[r²SCAN+rVV10] Ho-doped polar orthorhombic ZrO2 (Pca2₁) with Ho on 12.5% of cation sites and charge-compensating vacancies on 3.12% of O sites, fully relaxed Zr28Ho4O62 supercell, one special quasi-random structure (remark: a more distorted form of the stress-free polar phase is lower): average Bader charge of Ho = 2.22 e, average Bader charge of Zr = 2.68 e, average Bader charge of O = -1.35 e